Computed values

Calculations on N vacancy close to the Si(001)/Si2N2O interface (Si side of interface 2, 0.4 Å in, site bound to 3 Si) with HSE06 (remark: one site in one model; the carrier is trapped on other atoms nearby; this method missed its lab check) yield a spacing of the (q/q−1) and (q+1/q) charge transition levels, U_eff = ε(q/q−1) − ε(q+1/q), at q = +2 of 0.21 eV and a spacing of the (q/q−1) and (q+1/q) charge transition levels, U_eff = ε(q/q−1) − ε(q+1/q), at q = +1 of 1.79 eV.
Calculations on O-vacancy defect near the interface of an amorphous Al2O3 film on amorphous SiO2 (0.1 Å from interface 2 in a-SiO2, coordinated by 1 Al and 1 Si) with r2SCAN (remark: one site in one model; a nearby site is lower; a lower state of another sort isn't counted; includes a wider rearrangement of the stack; not converged with the cell's size; the same calculation in HSE06 missed its lab check) yield a spacing of the (q/q−1) and (q+1/q) charge transition levels, U_eff = ε(q/q−1) − ε(q+1/q), at q = +1 of -0.46 eV.
With r2SCAN, we obtain for Si substituting for C close to the interface between SiO2 and 4H-SiC(1-100) (0.2 Å from interface 1 in a-SiO2, coordinated by 1 O and 3 Si) (remark: one site in one model; the same calculation in HSE06 missed its lab check) a spacing of the (q/q−1) and (q+1/q) charge transition levels, U_eff = ε(q/q−1) − ε(q+1/q), at q = 0 of 2.86 eV and a spacing of the (q/q−1) and (q+1/q) charge transition levels, U_eff = ε(q/q−1) − ε(q+1/q), at q = -1 of 0.43 eV.
Calculations on O_i in a-Ga2O3 (at the position where it settles into a peroxide moiety at charge 0, one O bridging Ga atoms at 1.97 and 2.01 Å, the other bridging Ga atoms at 1.88 and 2.12 Å) with HSE06 (relaxed in HSE06) (remark: a learned potential made the glass; not checked against measurements, and a related check on crystals missed; one site in one model) yield a U_eff of -1.04 eV.
With TASK, we obtain for oxygen vacancy near the Al2O3/GaN(0001) interface (1.1 Å deep in a-Al2O3 on N-face GaN (000-1), interface 2, 3 Al neighbours) (remark: one site in one model; the defect moves or rebonds away from this site; the same calculation in HSE06 missed its lab check) a spacing of the (q/q−1) and (q+1/q) charge transition levels, U_eff = ε(q/q−1) − ε(q+1/q), at q = 0 of 2.76 eV.
With HSE06, we obtain for N on O's site in amorphous In-Ga-Zn oxide (In:Ga:Zn = 3:2:1) (at an O site originally bonded to Ga at 1.88 Å, Zn at 1.98 Å, In at 2.36 Å, In at 2.58 Å) (remark: a learned potential made the glass; not checked against measurements, and a related check on crystals missed; a single hole may be bound too weakly; one site in one model) a U_eff of -0.25 eV.
Calculations on a substitutional nitrogen impurity (N_O) in low-density (5.24 g cm⁻³) amorphous InGaZnO4 (O site originally coordinated by two Ga at 1.81 and 1.86 Å and one Zn at 2.00 Å) with HISS (remark: a learned potential made the glass; not checked against measurements, and a related check on crystals missed; a single hole may be bound too weakly; one site in one model; includes a lasting rearrangement of the glass) yield a U_eff of 1.90 eV.
With HISS, we obtain for a single N-for-O substitution in an amorphous oxide with cation composition In:Ga:Zn = 4:1:1 (at the position of a host O atom formerly bound to In (2.04 Å), In (2.09 Å) and In (2.12 Å)) (remark: a learned potential made the glass; not checked against measurements, and a related check on crystals missed; a single hole may be bound too weakly; one site in one model) a U_eff of 1.13 eV.
Calculations on a Si vacancy near the interface of pseudomorphic Si0.75Ge0.25 on Si(001) (0.7 Å into the Si from interface 1, at a site bonded to 4 Si) with HISS (remark: one site in one model; a nearby site is lower; a lower state of another sort isn't counted; the same calculation in HSE06 missed its lab check) yield a spacing of the (q/q−1) and (q+1/q) charge transition levels, U_eff = ε(q/q−1) − ε(q+1/q), at q = +1 of 0.34 eV, a spacing of the (q/q−1) and (q+1/q) charge transition levels, U_eff = ε(q/q−1) − ε(q+1/q), at q = 0 of 0.40 eV and a spacing of the (q/q−1) and (q+1/q) charge transition levels, U_eff = ε(q/q−1) − ε(q+1/q), at q = -1 of 0.25 eV.
Calculations on oxygen interstitial (O_i) in a-In-Ga-Zn-O with In:Ga:Zn = 1:2:1 (at a site where it rests at charge 0 as a peroxide ion, with O bonded to Zn at 2.00 Å, Zn at 2.03 Å, Zn at 2.14 Å, and O bonded to Ga at 2.03 Å) with HSE06 (remark: a learned potential made the glass; not checked against measurements, and a related check on crystals missed; a single hole may be bound too weakly; one site in one model) yield a U_eff of -1.39 eV.
With HISS, we obtain for a single N-for-O substitution in an amorphous oxide with cation composition In:Ga:Zn = 3:1:1 (O site with Ga–O = 1.83 Å and In–O = 2.07, 2.20 Å before defect formation) (remark: a learned potential made the glass; not checked against measurements, and a related check on crystals missed; a single hole may be bound too weakly; one site in one model) a U_eff of 0.93 eV.
With HSE06, we obtain for interstitial O in amorphous In-Ga-Zn oxide (In:Ga:Zn = 2:1:3) (at a site where it rests at charge 0 as a peroxide ion, with O bonded to Zn at 1.90 Å, Zn at 2.05 Å, and O bonded to Zn at 2.08 Å, Zn at 2.12 Å, In at 2.14 Å) (remark: a learned potential made the glass; not checked against measurements, and a related check on crystals missed; a single hole may be bound too weakly; one site in one model) a U_eff of -0.34 eV.
With r2SCAN, we obtain for O-vacancy defect near the interface of an amorphous HfO2 film on amorphous Al2O3 (0.5 Å from interface 2 in a-Al2O3, coordinated by 2 Al and 1 Hf) (remark: one site in one model; a nearby site is lower; a lower state of another sort isn't counted; not converged with the cell's size; a lower structure may be missing; the same calculation in HSE06 missed its lab check) a spacing of the (q/q−1) and (q+1/q) charge transition levels, U_eff = ε(q/q−1) − ε(q+1/q), at q = +1 of -0.05 eV.
With DD-PBE0, we obtain for interstitial O in amorphous In-Ga-Zn oxide (In:Ga:Zn = 1:4:1) (at a site where it rests at charge 0 as a peroxide ion, with O bonded to In at 2.17 Å, In at 2.23 Å, and O bonded to Ga at 1.93 Å, Ga at 2.02 Å) (remark: a learned potential made the glass; not checked against measurements, and a related check on crystals missed; a single hole may be bound too weakly; one site in one model) a U_eff of -0.64 eV.
With r2SCAN, we obtain for a single germanium vacancy near the boundary between SiO2 and (001) Si0.75Ge0.25 pseudomorphically strained to silicon (depth in Si0.75Ge0.25 = 2.1 Å relative to interface 1, first-shell neighbours 1×Ge, 3×Si) (remark: one site in one model; the defect moves or rebonds away from this site; includes a wider rearrangement of the stack; not converged with the cell's size; the same calculation in HSE06 missed its lab check) a spacing of the (q/q−1) and (q+1/q) charge transition levels, U_eff = ε(q/q−1) − ε(q+1/q), at q = +1 of 0.08 eV.
With HISS, we obtain for a Si dangling bond (backed by three N) near the interface of Si3N4 on the polar faces of Al0.25Ga0.75N (5.1 Å into the amorphous Si3N4 from interface 2, the N face, (000-1), of Al0.25Ga0.75N against Si3N4) (remark: one site in one model; the same calculation in HSE06 missed its lab check) a spacing of the (q/q−1) and (q+1/q) charge transition levels, U_eff = ε(q/q−1) − ε(q+1/q), at q = 0 of 1.56 eV.
Calculations on O-vacancy defect near the interface of an amorphous SiO2 film on amorphous InGaZnO4 (3-coordinated site (all In) in amorphous InGaZnO4, 1.2 Å away from interface 2) with HISS (remark: one site in one model; not converged with the cell's size; an unsure charge correction; the same calculation in HSE06 missed its lab check) yield a spacing of the (q/q−1) and (q+1/q) charge transition levels, U_eff = ε(q/q−1) − ε(q+1/q), at q = -1 of -1.04 eV.
Calculations on nitrogen substituting for oxygen in amorphous indium gallium oxide with In:Ga = 2:1 (O site with Ga–O = 1.83 Å and In–O = 2.11, 2.19 Å before defect formation) with HISS (remark: a learned potential made the glass; not checked against measurements, and a related check on crystals missed; a single hole may be bound too weakly; one site in one model) yield a U_eff of 0.91 eV.
Calculations on a single N-for-O substitution in an amorphous oxide with cation composition In:Ga:Zn = 5:1:3 (fourfold O site in the pristine host, with Ga at 1.88 Å and In at 2.16, 2.18 and 2.23 Å) with HISS (remark: a learned potential made the glass; not checked against measurements, and a related check on crystals missed; a single hole may be bound too weakly; one site in one model) yield a U_eff of 0.00 eV.
With r2SCAN, we obtain for an interstitial O2 in amorphous InGaZnO_x (In:Ga:Zn = 2:1:2) (average over sites adjacent to voids) (remark: a learned potential made the glass; not checked against measurements, and a related check on crystals missed) a U_eff of 0.30 eV.
Calculations on an interstitial O2 in amorphous InGaZnO_x (In:Ga:Zn = 2:3:1) (at a site next to a void, relaxing in charge state 0 to triplet O2 with one O–In bond of 2.56 Å and the other O not bonded to any metal) with DD-PBE0 (remark: a learned potential made the glass; not checked against measurements, and a related check on crystals missed; one site in one model) yield a U_eff of -0.21 eV.
With r2SCAN, we obtain for N on O's site in amorphous In-Zn oxide (In:Zn = 5:1) (at an O site originally bonded to In at 2.06 Å, In at 2.13 Å, In at 2.24 Å) (remark: a learned potential made the glass; not checked against measurements, and a related check on crystals missed; a single hole may be bound too weakly; one site in one model; includes a lasting rearrangement of the glass; in a larger cell the conduction band may take its electrons) a U_eff of 0.11 eV.
Calculations on O_i point defect near the SiO2-on-Si3N4 interface (2.4 Å from interface 1 in a-Si3N4, bonded to 2 Si for q = 0 and to 2 Si for q = -2) with TASK (remark: one site in one model; the same calculation in HSE06 missed its lab check) yield a spacing of the (q/q−1) and (q+1/q) charge transition levels, U_eff = ε(q/q−1) − ε(q+1/q), at q = -1 of -0.60 eV.
Calculations on interstitial O near the interface of orthorhombic HfO2(100) on amorphous SiO2 (1.3 Å into the amorphous SiO2 from interface 1, bonded to 1 O + 1 Si at charge 0, bonded to 1 Hf + 1 Si at charge -2) with HISS (remark: one site in one model; the same calculation in HSE06 missed its lab check) yield a spacing of the (q/q−1) and (q+1/q) charge transition levels, U_eff = ε(q/q−1) − ε(q+1/q), at q = -1 of -1.28 eV.